First-principles data

Formula  Space group  System  Method  Remark  Result
Ga₂AlP₂As  Imm2, #44  +2% biaxial strain in the (010) plane  PET-OMAD-S (machine-learned potential)  -  isotropic average of the lattice thermal conductivity tensor at 300 K 29.24 W/mK; average lattice thermal conductivity of the isotopically pure crystal at 300 K 29.80 W/mK
KIrTe2  P-3m1  -  r2SCANh  -  calculated min. direct gap 1.904 eV
BeSnPAs  I2₁2₁2₁, #24  -  PBEsol  without LO-TO splitting  highest phonon wavenumber at q = 0 (without LO–TO splitting) 565 cm⁻¹
NiCuAl  Cmcm, #63  -2.4% biaxial strain in the (010) plane  r2SCAN  without LO-TO splitting  highest phonon wavenumber at q = 0 (without LO–TO splitting) 384 cm⁻¹
VIrO₄  Cmmm, #65  -  mBEEF  -  magnetic moment per atom 0.14 μB per atom
xenotime-type gadolinium orthoarsenate  -  -  r2SCAN  -  magnetic moment per atom 1.17 μB per atom
CaMgAu₂Sn  I4̄m2, #119  -  SevenNet-0 (machine-learned potential)  -  bulk modulus K 64 GPa
HfTiN₂S  I4mm, #107  -1% biaxial strain in the (001) plane  PBEsol+DMFT  -  max. long-lived d moment (PM state) 0.073 Bohr magnetons; max. instantaneous d moment 1.326 Bohr magnetons
Be₂Hg₂Zn₃Te₇  R3m, #160  -  HSE06  -  density 6.215 g/cm³; mean nearest-neighbour distance 2.593 angstrom; lattice parameter a 4.320 angstrom; unit-cell parameter c 74.81 angstrom; mean bond length between the Be site and its 4 nearest neighbours 2.551 angstrom
Mg₈Ir₂MnCu  P422, #89  -  HSE06  not the ground state  V/N 18.9 Å³/atom
WTiSi₄  P4/nmm, #129  -  HSE03  -  calculated VBM–CBM gap 0.00 eV
YAu₅As  P4/mmm, #123  on the lattice of YPt5As  HISS  -  calculated VBM–CBM gap 0.00 eV
Zn4SSe2Te  R3m  -  r2SCAN  -  density 5.155 g/cm³; mean nearest-neighbour distance 2.433 angstrom; lattice parameter a 4.040 angstrom; unit-cell parameter c 39.59 angstrom; mean bond length between the Zn site and its 4 nearest neighbours 2.477 angstrom
YCoBN  P4/nmm  -  vdW-DF-cx  -  mean density of states in a window of roughly ±0.2 eV centred on EF 0.269 states/eV per atom
RbKLi₂Te₂  P4mm, #99  -  HSE06  -  calculated min. direct gap 3.162 eV
Ni₄Ag₄Ge  I4/mmm, #139  -  PBEsol  -  mean density of states in a window of roughly ±0.2 eV centred on EF 0.928 states/eV per atom; spin polarisation near the Fermi level -10.15 %; isotropic shear modulus μ (Hill approximation) 41.71 GPa; isotropic Young's modulus in the Voigt–Reuss–Hill (VRH) scheme 114.6 GPa; second-order elastic constant C11 219.2 GPa; second-order elastic constant C12 90.24 GPa
PdNiInSn  F4̄3m, #216  -  revTPSS  -  mean density of states in a window of roughly ±0.2 eV centred on EF 0.308 states/eV per atom; average Fermi velocity 8.587 10⁵ m/s
Na₂LiMoF₆  Fm3̄m, #225  -  r2SCAN  -  V/N 12.6 Å³/atom
dolomite-type SrMgC₂O₆  -  -2% biaxial strain in the (0001) plane  r2SCAN  -  V/N 11.3 Å³/atom
Mg₂ZnAs₂  P3m1, #156  -2.25% biaxial strain in the (0001) plane  PBEsol  -  lowest optical phonon frequency at Γ (imaginary shown as negative) 95.68 cm⁻¹; isotropic average of the lattice thermal conductivity tensor at 300 K 2.304 W/mK; lattice contribution to the thermal conductivity normal to the c axis at 300 K 2.673 W/mK; κph ∥ c at 300 K 1.565 W/mK; average lattice thermal conductivity of the isotopically pure crystal at 300 K 2.331 W/mK
YHfPt₄Al₂  P6̄m2, #187  -  PET-OMat-S (machine-learned potential)  -  second-order elastic constant C44 48.45 GPa; Poisson's ratio from the Hill-averaged bulk and shear moduli 0.337; longitudinal wave speed cL in a polycrystal 4.141 km s⁻¹; S-wave velocity of the polycrystalline material 2.053 km s⁻¹; θD from the mean sound velocity 261.3 K
HfZrCuZn  P4mm, #99  on the lattice of HfZrPdZn  PBEsol  -  mean density of states in a window of roughly ±0.2 eV centred on EF 1.151 states/eV per atom; average Fermi velocity 2.107 10⁵ m/s; direction-averaged Drude plasma frequency 3.580 eV; basal-plane Drude plasma energy ħω_p 3.761 eV; c-axis Drude plasma frequency 3.185 eV; orientation-averaged ρλ product 11.91 10⁻¹⁶ Ω m²
Ag₄Au₂TaNbSe₈  P4̄m2, #115  -  r2SCAN  -  average electron effective mass 0.41 m_e
GeSi7  Cm  -  HSE06  -  calculated min. direct gap 1.441 eV